Calculated properties

1. amorphous Ga-Zn oxide (Ga:Zn = 2:1), O atom (bonded to 2 Ga and 1 Zn at 1.86 to 1.98 Å), defect-free, quenched sample 7: HSE06 on r²SCAN geometries (remark: such values missed their lab check; a learned potential made the glass) quadrupole coupling C_Q of ¹⁷O 7.06 MHz
2. amorphous In-Ga oxide (In:Ga = 1:2), O atom (bonded to 3 Ga; 2.74 Å from the defect) at an O vacancy holding one H (charge -1; as H on metal; the missing O was bonded to 2 In and 2 Ga; nearest metals In at 1.8 Å, Ga at 2.0 Å, In at 2.1 Å, Ga at 2.5 Å and Ga at 3.7 Å): LAK on r²SCAN geometries (remark: such values missed their lab check; a learned potential made the glass; metals trap two of the electrons, and in HSE06 such forms are almost never as stable as charge +1) quadrupole coupling C_Q of ¹⁷O 5.36 MHz
3. amorphous Ga-Zn oxide (Ga:Zn = 1:5), O atom (bonded to 1 Ga and 3 Zn; 3.83 Å from the defect) at interstitial H (charge +1; as a hydroxyl; nearest metals Zn at 2.4 Å, Zn at 2.5 Å, Zn at 2.6 Å, Zn at 2.6 Å and Ga at 2.8 Å): HSE06 on r²SCAN geometries (remark: such values missed their lab check; a learned potential made the glass) quadrupole coupling C_Q of ¹⁷O -2.50 MHz
4. amorphous ternary oxide containing indium and zinc in a mole ratio of 1 to 1, O atom (bonded to 3 In and 1 Zn; 3.00 Å from the defect) at an O vacancy (charge +2; the missing O was bonded to 2 In and 2 Zn; nearest metals Zn at 2.1 Å, In at 2.3 Å, Zn at 2.5 Å, In at 3.0 Å and In at 3.6 Å): LAK on r²SCAN geometries (remark: such values missed their lab check; a learned potential made the glass; includes a lasting rearrangement of the glass; the sign means little, as η is near 1) quadrupole coupling C_Q of ¹⁷O -3.08 MHz
5. amorphous In-Ga oxide (In:Ga = 3:1), O atom (bonded to 1 In and 2 Ga; to 3 In and 1 Ga without the defect; 1.88 Å from the defect) at an O vacancy (charge +2; the missing O was bonded to 2 In and 2 Ga; nearest metals Ga at 2.0 Å, Ga at 2.1 Å, In at 2.6 Å, In at 2.7 Å and In at 3.6 Å): LAK on r²SCAN geometries (remark: such values missed their lab check; a learned potential made the glass) quadrupole coupling C_Q of ¹⁷O 5.53 MHz
6. a-InGaZnO (In:Ga:Zn = 3:2:1), O atom (bonded to 3 In and 1 Ga; 3.53 Å from the defect) at interstitial H (charge +1; as a hydroxyl; nearest metals Ga at 2.4 Å, In at 2.6 Å, Ga at 2.7 Å, Ga at 3.1 Å and Ga at 3.2 Å): r2SCAN (remark: such values missed their lab check; a learned potential made the glass; includes a lasting rearrangement of the glass) quadrupole coupling C_Q of ¹⁷O 1.91 MHz, field-gradient asymmetry η 0.29
7. amorphous In-Ga-Zn oxide (In:Ga:Zn = 5:1:6), O atom (bonded to 2 In and 2 Zn; 3.83 Å from the defect) at interstitial H (charge +1; as a hydroxyl; nearest metals Ga at 2.4 Å, In at 2.6 Å, Zn at 2.9 Å, In at 3.1 Å and In at 3.2 Å): r2SCAN (remark: such values missed their lab check; a learned potential made the glass) quadrupole coupling C_Q of ¹⁷O 2.73 MHz, field-gradient asymmetry η 0.49
8. amorphous In-Ga oxide (In:Ga = 1:1), O atom (bonded to 2 In and 1 Ga; 3.45 Å from the defect) at an O vacancy holding one H (charge -1; as H on metal; the missing O was bonded to 1 In and 2 Ga; nearest metals Ga at 2.0 Å, Ga at 2.2 Å, In at 2.3 Å, In at 2.8 Å and In at 3.5 Å): r2SCAN (remark: such values missed their lab check; a learned potential made the glass; metals trap two of the electrons, and in HSE06 such forms are almost never as stable as charge +1; includes a lasting rearrangement of the glass) quadrupole coupling C_Q of ¹⁷O -4.42 MHz, field-gradient asymmetry η 0.76